Computed values

According to PBE0-D3(BJ), gaseous [MoOCl4]2 has a dipole moment of 0.00 D, a HOMO energy of -8.93 eV, a theoretical HOMO-LUMO gap of 3.31 eV, a zero-point energy of 49.2 kJ/mol, a standard entropy at 298 K of 583 J/(mol K) and a harmonic wavenumber of the strongest infrared band of 425 cm-1.
According to DFT-HSE06, a Pt atom occupying a Ga lattice site in GaN (spin magnetic moments of 2 and 1 μB in charge states -1 and -2, respectively) (remark: the carrier changes its orbital on the way; such barriers missed their lab check, and real ones can be far lower) has a classical capture barrier from the configuration-coordinate curves (electron capture at charge -1) of 0.14 eV, a Marcus capture barrier (electron capture at charge -1) of 0.12 eV and a Marcus capture barrier (hole capture at charge -2) of 1.71 eV.
At the r2SCAN+rVV10 level, a loss peak (mostly the O-H stretch of hydrogen-bonded OH bonded to two Hf) in the infrared difference spectrum (after less before, reacting groups only, field normal to the surface, 20 cm-1 line width) of the step Mo(CO)6 → Mo(CO)5* + CO on hydroxylated m-HfO$_2$($\bar{1}$11) surface (OH coverage: 2.3 nm⁻² terminal, 2.3 nm⁻² bridging) (A$_{cell}$ = 1.3 nm²) (remark: such values missed their lab check in r2SCAN+rVV10; the product may have lower forms) shows a harmonic wavenumber of 3112 cm-1.
According to RPBE, diffusion of Au-site Zr via Au vacancies in Au (path: the lowest for long-range travel) (remark: the same calculation in PBEsol missed its lab check) has a lowest principal value of the saddle's elastic dipole less the ground state's orientation average (positive if it expands the crystal) of -0.8 eV, a middle principal value of the saddle's elastic dipole less the ground state's orientation average (positive if it expands the crystal) of 0.6 eV and a highest principal value of the saddle's elastic dipole less the ground state's orientation average (positive if it expands the crystal) of 6.1 eV.
According to RPBE//r2SCAN+rVV10, the reaction O-SiCl3* + H → O-SiCl2* + HCl (ligand's removal by a hydrogen atom; following O-H* + SiCl4 → O-SiCl3* + HCl; the grafted Si is bonded to one O of the surface) on α-cristobalite SiO$_2$(101) with 4.9 single Si-OH groups per nm² (lateral cell area of 1.63 nm²) (remark: not checked against measurements) has an activation barrier (from the adsorbed state) of 0.43 eV, a transition-state energy (relative to the separated reactants) of 0.50 eV, a reverse barrier (from the adsorbed products) of 0.48 eV and an overall barrier (largest rise from any state to a later one, desorption included) of 0.50 eV.
According to ωB97M-V/SMD//B3LYP-D4 with 12 explicit outer waters, the aqueous equilibrium [TiO(H2O)5]²⁺ + NO3⁻ + H⁺ ⇌ [Ti(NO3)(OH)(H2O)4]²⁺ + H2O (ligand, in any protonation state: nitrate) (remark: not checked against measurements, and ωB97M-V/SMD's mean absolute error on binding constants is 1.8 log units) has a log10 of the equilibrium constant at 25 °C of -5.8 and a standard Gibbs energy of reaction at 25 °C of 33.0 kJ/mol.
At the rev-vdW-DF2 level, a coherent epitaxial Re film on Ta(110) (remark: the same calculation in r2SCAN+rVV10 missed its lab check on wetting) shows an energy per atom to add monolayer 1 from the unstrained bulk metal (negative if it wets) of 0.11 eV, an energy per atom to add monolayer 2 from the unstrained bulk metal of 0.61 eV, an energy per atom to add monolayer 3 from the unstrained bulk metal of 0.16 eV, a change in surface energy from the first monolayer, against the bulk metal of 0.23 J/m², a binding energy per atom of the first monolayer against free atoms (positive if bound) of 7.97 eV and an energy per atom to bury the first monolayer under the substrate's top layer of -0.39 eV.
According to PBEsol ΔSCF on r2SCAN+rVV10 geometries, a Si atom (in C3H9Si; bonded to 3 C, and to Ge of the surface) of the adsorbed product of the step Ge-H* + SiMe3(NMe2) → Ge-SiMe3* + HNMe2 on Ge(100)-(2×1), with one H on each dimer atom (coverage 0.78 per nm²) (remark: its lab check passed, but had no case like this; the product may have lower forms) has a core-level Si 2p3/2 binding energy (from the vacuum level of the adsorbate-free surface, calibrated to one measured line) of 104.52 eV.
At the DFT-PBEsol level, gallium and tantalum co-doped tetragonal-phase Hf$_{0.5}$Zr$_{0.5}$O$_2$ (P42/nmc), at 6.25% and 6.25% of cation sites, respectively (zero stress, one Hf$_{14}$Zr$_{14}$Ga$_2$Ta$_2$O$_{64}$ special quasirandom structure (SQS)) (remark: not checked against measurements; the tetragonal cell is distorted, and is tetragonal only on average; the cell is held, and may deform if free) shows a mean optical permittivity of 5.29.
At the LAK on r2SCAN geometries level, an O atom (bonded to 3 In and 1 Zn; 3.52 Å from the defect) at interstitial H (charge -1; as H on metal; nearest metals In at 1.8 Å, In at 2.0 Å, Ga at 3.0 Å, Ga at 3.0 Å and In at 3.1 Å) in InGaZnO$_4$ (amorphous) (remark: such values missed their lab check; a learned potential made the glass; usually not the lowest form at this charge; includes a lasting rearrangement of the glass) shows a quadrupole coupling C_Q of ¹⁷O of 1.57 MHz.
According to HSE06 on r2SCAN+rVV10 geometries, tantalum-doped monoclinic ZrO$_2$, S.G. P21/c, cation-site fractions 12.5% Ta and 3.12% compensating vacancies (zero stress, one Zr$_{27}$Ta$_4$O$_{64}$ special quasirandom structure (SQS)) (remark: not checked against measurements) has an energy relative to the polar Pca21 phase of -63.7 meV per formula unit.
According to binary-encounter-Bethe (BEB) theory on Hartree-Fock orbitals with an ωB97M-V threshold, gaseous AlH(OH2) (name: aquahydridoaluminium) (remark: not checked against measurements; a structure keeps a stray imaginary mode) has a total electron-impact ionization cross section at 8 eV of 0.526 Å², a total electron-impact ionization cross section at 10 eV of 1.64 Å², a total electron-impact ionization cross section at 12 eV of 2.51 Å², a total electron-impact ionization cross section at 15 eV of 3.78 Å², a total electron-impact ionization cross section at 20 eV of 5.22 Å² and a total electron-impact ionization cross section at 30 eV of 6.75 Å².
At the DFT-r2SCAN level, amorphous indium gallium zinc oxide with In:Ga:Zn = 4:1:1 (remark: a learned potential made the glass; sensitive to soft modes) shows an ionic part of the static dielectric constant of 10.1.
According to r2SCAN+rVV10, N$_2$O adsorbed on the clean W(110) surface (coverage 0.88 per nm², reacted: split into N2 (on W) and O (on W), 1 N-O bond opened) (remark: this method missed its lab check; other products may be lower) has a reactive adsorption energy from the gas (negative if exothermic) of -6.78 eV.
According to scalar-relativistic r2SCAN, an isolated Cr⁰–In⁰ atom pair (energetically most favorable electronic state identified) has an energy of the next electron configuration found above the lowest (0.25 Å apart) of 0.51 eV, an energy of the next electron configuration found above the lowest (0.3 Å apart) of 0.11 eV, an energy of the next electron configuration found above the lowest (0.5 Å apart) of 0.08 eV, an energy of the next electron configuration found above the lowest (0.6 Å apart) of 0.13 eV, an energy of the next electron configuration found above the lowest (0.7 Å apart) of 0.17 eV and an energy of the next electron configuration found above the lowest (0.8 Å apart) of 0.38 eV.
According to rev-vdW-DF2//r2SCAN+rVV10, the etch step (*NH)2(*O)Si(OH) + H2O(g) → (*NH)(*O)Si(OH)2 + *NH2 (H2O breaking the Si-N back bond) on amorphous Si$_2$N$_2$O with NH$_2$, OH and NH surface densities of 1.7, 3.4 and 3.4 nm⁻², respectively (fourfold-coordinated Si, initially 1.62/1.66 Å from its O neighbors and 1.70/1.73 Å from its N neighbors, 1.73 Å bond dissociates, 1.18 nm² simulation cell) (remark: not checked against measurements; its edge-sharing tetrahedra may be unusually reactive; one patch of a glass that a learned potential made; one site of one small amorphous model; the surface is metastable, as it has a lower form) has a reaction energy (from the separated reactants to the product) of -0.76 eV.